Computed values

Cl6 Cu1 In1 Rb2 (Cmcm, #63) by r2SCAN+rVV10 -> crystallographic density Dx 3.67 g cm⁻³, decomposition energy ΔEd (compound minus competing phases) 31 meV per atom, E_coh 3.29 eV/atom
Ag2 Fe1 K1 O8 V2 (P-3, #147) by r2SCAN+U -> cell volume per atom 13.5 Å³/atom